Calculated properties

r²SCAN with HSE06 band edges predicts that an Ag-on-Bi antisite defect in AgBiSCl₂ in Cmcm, orthorhombic (defect formation energy minimized over growth conditions) (remark: further charges may be stable) has a formation energy with Fermi level at valence band top (charge 0) of 2.31 eV, a formation energy with Fermi level at valence band top (charge -1) of 2.31 eV, a formation energy with Fermi level at valence band top (charge -2) of 2.34 eV, a formation energy with Fermi level at valence band top (charge -3) of 4.96 eV and a formation energy with Fermi level at valence band top (charge -4) of 6.82 eV.